Computed values

| Compound | Space group | Method | Volume [Å^3/atom] |
|---|---|---|---|
| orthorhombic Cd2LaNi | Cmcm | PET-OMat-S (machine-learned potential) | 22.1 |
| tetragonal Ba2Sc2O5 | P4/mmm | r2SCAN | 15.8 |